{"formula": "wurtzite ZnSe", "sg": "P63mc", "case": "-2.25% uniaxial strain along [1-100]", "xc": "HISS", "computed energy gap [eV]": 2.8, "expt.": "unstrained ZnSe (wurtzite, P63mc): band gap = 2.83 eV"}
{"formula": "Y2IrPd3", "sg": "R-3m, rhombohedral", "xc": "PBEsol+DMFT", "largest local d moment surviving at long times in the paramagnet [μB]": 0.025, "maximum short-time (τ = 0) d-shell moment [μB]": 0.756, "mass enhancement factor": 1.021}